Computed values

According to r2SCAN+rVV10, a (111)-oriented surface of C9H7NaO7 in P-1, triclinic (top layer H, then H (out of HO), NaC2, O (out of HO) and O) has a theoretical surface band gap of 3.44 eV. At the HSE06 level, gallium on the titanium site in TiBaF6 in R-3m, rhombohedral (remark: further charges may be stable) shows an ε(0/−) − E_v of 1.35 eV and an E_c − ε(0/−) of 5.36 eV. At the r2SCAN level, a neutral lithium-site vacancy in Pb3Li8 in R-3m, rhombohedral (Li-rich growth conditions, 6c site at fractional coordinates (0, 0, 0.27)) shows an E_form of 0.8 eV. At the r2SCAN with HSE06 band edges level, Al on Ti's site in Hf7TiO16 in P1 shows a number of unpaired electrons in the +2 charge state of 1, a number of unpaired electrons in the +1 charge state of 0.00, a number of unpaired electrons in the 0 charge state of 1 and a number of unpaired electrons in the -1 charge state of 0.00. According to r2SCAN with HSE06 band edges, oxygen on the sulfur site in Th2S5 in Pbcn, orthorhombic (4c site (0, 0.75, 0.25), most favorable growth conditions for this defect) has a defect formation energy E^f for a mid-gap Fermi level of 1.79 eV. According to r2SCAN, a (10-1)-oriented surface of Zn2GeSiN4 in P21, monoclinic (top layer N (out of ZnN), then Zn (out of ZnN) and Zn) has an occupied surface-state energy relative to the VBM of 0.69 eV, a surface LUMO depth below the bulk conduction band minimum of 2.12 eV and an isotropic part of the surface stress tensor (positive for tension) of -0.2 N/m. At the r2SCAN level, a (101)-oriented surface of IrYSi in Pnma, orthorhombic (top layer Y2Si, then Ir) shows an E_surf of 1.3 J m-2. At the r2SCAN+rVV10 with HSE06 band edges level, nitrogen on the selenium site in ScSbSe3 in R3m, rhombohedral (3a site at x = 0, y = 0, z = 0.38, growth conditions giving the lowest defect formation energy) shows a defect formation energy E^f for a mid-gap Fermi level of 1.52 eV. According to r2SCAN with HSE06 band edges, antisite germanium on the calcium sublattice in Ca2Ge3O8 in C2/m, monoclinic (remark: further charges may be stable) has a photoluminescence linewidth at 300 K for recombination of a valence-band hole with the defect in charge state 0 of 0.69 eV. At the r2SCAN level, PuCrO3 in Pnma, orthorhombic shows a magnitude of m_s(Cr) with SOC of 2.31 μ_B and a magnitude of m_s(Pu) with SOC of 4.24 μ_B. At the r2SCAN with HSE06 band edges level, As on Si's site in C40 CrSi2 in P6222 shows a photoluminescence linewidth at 300 K for recombination of a valence-band hole with the defect in charge state 0 of 0.22 eV. At the HSE06 level, the complex formed by aluminum on the hafnium site and barium on the hafnium site in monoclinic HfO2 shows an E_bind (E_F = E_v + E_g/2, energy released on pairing) of 0.58 eV and an E_bind (n-type limit, E_F = E_c, energy released on pairing) of 0.58 eV. At the r2SCAN with HSE06 band edges level, an oxygen-site vacancy in BaGe2O5 in Cmce, orthorhombic (8e Wyckoff site, (x, y, z) = (0.25, 0.25, 0.25)) shows a number of unpaired electrons in the +2 charge state of 0.00, a number of unpaired electrons in the +1 charge state of 1 and a number of unpaired electrons in the 0 charge state of 0.00. According to r2SCAN, a (11-21)-oriented surface of Cr2N in P-31m, trigonal (top layer N, then 3 Cr) has a workfunction of 4.6 eV. In the lab, Cr2N (P-31m) shows a work function of 3.45 eV (film, 298 K, ion-plasma coating on steel, glow-discharge cleaned, contact potential difference). At the r2SCAN level, a (101)-oriented surface of NbRuO4 in I41md, tetragonal (top layer O, then RuO2) shows a workfunction of 5.9 eV. According to HSE06, Cl on O's site in Sr3CaO4 in Cmmm (site 4h at 0.26 0 0.5) has an ε(+/0) − E_v of 4.79 eV and an E_c − ε(+/0) of 0.02 eV. According to r2SCAN+U, V6Fe4Cu3O24 in P1, triclinic has a magnetization M of 0.0 μB per atom. At the r2SCAN with HSE06 band edges level, lithium on the magnesium site in MgS in F-43m, cubic (at the defect's most favorable μ limit) shows a charge-state +1 formation energy (E_F at the VB maximum) of 0.93 eV, a charge-state 0 formation energy (E_F at the VB maximum) of 1.15 eV and a charge-state -1 formation energy (E_F at the VB maximum) of 2.63 eV. According to r2SCAN+rVV10, a (10-17)-oriented surface of GdTlTe2 in R-3m, rhombohedral (top layer half a layer of Tl, then Te) has a local moment on the gadolinium atoms nearest the surface of 7.03 μ_B. According to r2SCAN, a (101)-oriented surface of Al8Fe4Dy in I4/mmm, tetragonal (top layer Al, then Al and Fe2Al2 and, on the other side, top layer DyFe2Al2, then Al) has an average surface energy of the two slab faces of 1.86 J m-2 and a directionally averaged mean tensile surface stress f of 0.6 N/m. At the r2SCAN level, a neutral barium-site vacancy in Cu2BaO2 in I41/amd, tetragonal (Ba-rich) shows a formation energy of the unrelaxed defect of 6.58 eV and a change in total magnetization of 2 μ_B. At the r2SCAN level, a (001)-oriented surface of CrSmS3 in Pnma, orthorhombic (top layer S, then Sm) (remark: 4f levels left out) shows an isotropic part of the surface stress tensor (positive for tension) of 0.3 N/m. According to r2SCAN with HSE06 band edges, fluorine on the oxygen site in ScGeSbO6 in P42nm, tetragonal (direct coordinates 0.21 0.21 0.83, Wyckoff symbol 4c) has a number of unpaired electrons in the +1 charge state of 0.00, a number of unpaired electrons in the 0 charge state of 1 and a number of unpaired electrons in the -1 charge state of 0.00. At the r2SCAN+rVV10 level, the (001) surface of BaCuAgSb2 in P4/nmm (ending in half a plane of Ag over Sb) shows an outward shift δz of outer Ag atoms with respect to mid-slab of -0.46 angstrom.